Simulation summary

Within r2SCAN+rVV10 with HSE06 band edges, an AgMg (110)/Sr-terminated SrHfO3 (101) stack is found to have an electron barrier of 2.69 eV.
rhombohedral NaScO2 (0001) on hexagonal Al4SiC4 (10-10) was studied in r2SCAN+rVV10 with HSE06 band edges, where its valence offset (film less substrate) equals -1.25 eV and its conduction offset (film less substrate) equals 2.60 eV.
Within r2SCAN+rVV10 with HSE06 band edges, the tetragonal Ti5Te4 (100)/cubic PbTe (110) interface (remark: this method failed a lab check: a barrier's change between two metals on one substrate) is found to have a hole barrier of 0.510 eV.
a Ru (0001)/La2SiO5 (−101) stack was studied in r2SCAN+rVV10, where its spacing equals 2.05 Å.
an InOBr/WTeSe van der Waals heterostructure was studied in r2SCAN+rVV10, where its binding energy equals 12.8 meV/Å², its spacing equals 3.47 Å and its interface dipole equals 0.0355 eV.
hexagonal GaS (0001) on cubic KF (100) was studied in r2SCAN+rVV10 with HSE06 band edges, where its valence offset (film less substrate) equals 1.96 eV and its conduction offset (film less substrate) equals -4.16 eV.
the cubic Pb (100)/tetragonal PrOCl (001) interface was studied in r2SCAN+rVV10 with HSE06 band edges (remark: this method failed a lab check: a barrier's change between two metals on one substrate; 4f levels left out), where its electron barrier equals 1.68 eV and its hole barrier equals 4.21 eV.
orthorhombic TiGe2 (010) with a cubic ScAl3 (111) overlayer was studied in r2SCAN+rVV10, where its work of separation equals 2.23 J/m², its shortest distance across equals 2.48 Å and its contact potential equals -0.306 eV.